Simulation summary

a-InGaZnO4 obtained at a quenching rate of 3 K ps⁻¹, In atom (neighbours O at 2.01, 2.03 and 2.16 Å; H at 1.84 Å; nearest metal Zn at 3.27 Å; 1.84 Å from the defect) at an O vacancy holding two H (charge +2; as one H on metal and a hydroxyl; the missing O was bonded to 2 In and 1 Zn; nearest metals In at 2.1 Å, Zn at 2.1 Å, In at 2.2 Å, Ga at 2.9 Å and Zn at 3.4 Å); HSE06 ΔSCF on r2SCAN geometries (remark: not checked against measurements; a learned potential made the glass; without the cell's charged background, about 0.2 eV higher per unit of positive charge); core-level In 3d binding-energy shift (relative to its element's mean in the defect-free film) 0.42 eV